DFT results

r2SCAN+rVV10 gives C11H9F2N5OS (space group P-1) a NN C–S separation of 1.67 Å. r2SCAN gives Sc4GaAsTe2 (space group P2/m) a NN Sc–Ga separation of 2.71 Å, a NN Sc–As separation of 2.73 Å and a NN Sc–Te separation of 2.97 Å. r2SCAN predicts that rhombohedral YAu2Al (space group R-3m, No. 166) has a NN Au–Al separation of 2.69 Å and a NN Y–Au separation of 3.04 Å. r2SCAN gives Mg6CuSi (space group Amm2) a NN Mg–Cu separation of 2.74 Å and a NN Mg–Si separation of 2.75 Å. r2SCAN+rVV10 predicts that monoclinic CsKGeS3 (space group C2/m, No. 12) has a NN Ge–S separation of 2.15 Å, a NN K–S separation of 3.15 Å and a NN Cs–S separation of 3.46 Å. r2SCAN gives hexagonal cesium tetragermanate (space group P6_3/m, No. 176) a NN Ge–O separation of 1.72 Å and a NN Cs–O separation of 3.05 Å. r2SCAN predicts that tetragonal Ti2VGa (space group P4/mmm, No. 123) has a NN Ti–V separation of 2.72 Å and a NN Ti–Ga separation of 2.74 Å. r2SCAN predicts that ThCr2Si2-type SmCo2P2 has a NN Co–P separation of 2.23 Å and a NN Sm–P separation of 3.02 Å. r2SCAN gives monoclinic Y2Co3Al9 (space group C2/c, No. 15) a NN Co–Al separation of 2.47 Å and a NN Y–Al separation of 2.95 Å. r2SCAN predicts that trigonal Gd3YC2Te2 (space group P3m1, No. 156) has a NN Gd–C separation of 2.60 Å, a NN Y–C separation of 2.60 Å, a NN Y–Te separation of 3.12 Å and a NN Gd–Te separation of 3.15 Å. r2SCAN+rVV10 gives monoclinic KCuPuSeS2 (space group P2_1/m, No. 11) a NN Cu–S separation of 2.32 Å, a NN Cu–Se separation of 2.45 Å, a NN Pu–S separation of 2.69 Å and a NN K–S separation of 3.21 Å. r2SCAN predicts that orthorhombic Pd5AuAs2 (space group Immm, No. 71) has a NN Pd–As separation of 2.46 Å and a NN Pd–Au separation of 2.85 Å. r2SCAN+rVV10 predicts that trigonal Ce2UP3 (space group P-3m1, No. 164) has a NN U–P separation of 2.86 Å and a NN Ce–P separation of 2.91 Å. r2SCAN predicts that orthorhombic TaMnGe (space group Pnma, No. 62) has a NN Mn–Ge separation of 2.42 Å and a NN Ta–Ge separation of 2.65 Å. r2SCAN gives hexagonal Hf4ZnGaN2 (space group P-6m2, No. 187) a NN Hf–N separation of 2.23 Å, a NN Hf–Ga separation of 2.87 Å and a NN Hf–Zn separation of 2.88 Å. r2SCAN predicts that rhombohedral Y2MgPdO6 (space group R-3, No. 148) has a NN Pd–O separation of 1.98 Å, a NN Mg–O separation of 2.04 Å and a NN Y–O separation of 2.22 Å. r2SCAN gives orthorhombic Hf3NiIr2ZnGa2 (space group Amm2, No. 38) a NN Ni–Ga separation of 2.45 Å, a NN Ni–Zn separation of 2.51 Å, a NN Ir–Ga separation of 2.70 Å and a NN Hf–Ir separation of 2.75 Å. r2SCAN predicts that tetragonal Ca2Pd4GeSi3 (space group P-4m2, No. 115) has a NN Pd–Si separation of 2.42 Å, a NN Pd–Ge separation of 2.51 Å and a NN Ca–Pd separation of 3.18 Å. r2SCAN gives monoclinic Rb2IF7 (space group C2/c, No. 15) a NN I–F separation of 2.02 Å and a NN Rb–F separation of 2.79 Å. r2SCAN gives MnAuSe4 (space group P2/m) a closest Se–Se contact distance of 2.37 Å, a NN Au–Se separation of 2.50 Å and a NN Mn–Se separation of 2.59 Å. r2SCAN predicts that orthorhombic magnesium selenate (space group Cmce, No. 64) has a NN Se–O separation of 1.62 Å and a NN Mg–O separation of 2.06 Å. r2SCAN+U predicts that Sr4NiCoFe2O12 (space group Cm) has a NN Co–O separation of 1.79 Å, a NN Fe–O separation of 1.85 Å, a NN Ni–O separation of 1.92 Å and a NN Sr–O separation of 2.65 Å. r2SCAN predicts that orthorhombic TiIn2 (space group Cmmm, No. 65) has a closest In–In contact distance of 2.88 Å and a NN Ti–In separation of 2.97 Å. r2SCAN+rVV10 predicts that LiBaNdS3 (space group Pnma) has a NN Li–S separation of 2.39 Å, a NN Nd–S separation of 2.82 Å and a NN Ba–S separation of 3.18 Å.